Calculations on ordered SrSe2.5S0.5 in P1, No. 1 with r2SCAN meta-GGA (remark: doubtful) yield a relative permittivity εr (electronic contribution, averaged over directions) of 6.633 and a zero-frequency electronic refractive index (directional average) of 2.575.
Calculations on Mg3Zn3S5Se in P3m1, No. 156 with AK13 yield a relative permittivity εr (electronic contribution, averaged over directions) of 4.043, a zero-frequency electronic refractive index (directional average) of 2.011 and a birefringence n∥ − n⊥ relative to the optic axis of -0.047.
Calculations on CaSc2O4 in Fd-3m, No. 227 with DFT (PBEsol) yield a relative permittivity εr (electronic contribution, averaged over directions) of 4.114, a zero-frequency electronic refractive index (directional average) of 2.028 and a birefringence n∥ − n⊥ relative to the optic axis of 0.000.
With DFT (PBEsol), we obtain for RbZnP in P63/mmc, No. 194 (remark: doubtful) a relative permittivity εr (electronic contribution, averaged over directions) of 8.305 and a zero-frequency electronic refractive index (directional average) of 2.882.
With SG4, we obtain for CsO4I in I41/amd, No. 141 a relative permittivity εr (electronic contribution, averaged over directions) of 2.540, a zero-frequency electronic refractive index (directional average) of 1.594 and a birefringence n∥ − n⊥ relative to the optic axis of 0.001.
Calculations on MgTiIrGa in F-43m, No. 216 with BLYP (remark: doubtful) yield a relative permittivity εr (electronic contribution, averaged over directions) of 22.28 and a zero-frequency electronic refractive index (directional average) of 4.720.
With r²SCAN+D4, we obtain for NaAgZnSiTe4 in I-4, No. 82 a relative permittivity εr (electronic contribution, averaged over directions) of 7.196 and a zero-frequency electronic refractive index (directional average) of 2.683.
With DFT (PBEsol), we obtain for CdInAlTe4 in I-4, No. 82 (remark: doubtful) a relative permittivity εr (electronic contribution, averaged over directions) of 9.268, a directionally averaged lattice thermal conductivity κL at room temperature of 2.564 W/m·K, an in-plane (⊥ c) lattice thermal conductivity at room temperature of 2.333 W/m·K, a κL,c(300 K) of 3.027 W/m·K, an orientation-averaged phonon thermal conductivity at room temperature for isotopically pure material of 2.596 W/m·K and a zero-frequency electronic refractive index (directional average) of 3.044.
With DFT (PBEsol), we obtain for Ca4AsSeSCl in I-4m2, No. 119 (uniaxial strain ε = -1% along [100]) (remark: doubtful) a relative permittivity εr (electronic contribution, averaged over directions) of 6.205 and a zero-frequency electronic refractive index (directional average) of 2.491.
With DFT (PBEsol), we obtain for Ag2Sc4BiAsSe4 in C222, No. 21 (remark: doubtful) a relative permittivity εr (electronic contribution, averaged over directions) of 8.581 and a zero-frequency electronic refractive index (directional average) of 2.929.
With DFT (PBEsol), we obtain for Ca3SnPb2Te6 in C2/m, No. 12 (remark: doubtful) a relative permittivity εr (electronic contribution, averaged over directions) of 19.01 and a zero-frequency electronic refractive index (directional average) of 4.360.
Calculations on MgSnS3 in Pnma, No. 62 with r2SCAN meta-GGA (remark: doubtful) yield a relative permittivity εr (electronic contribution, averaged over directions) of 8.541 and a zero-frequency electronic refractive index (directional average) of 2.922.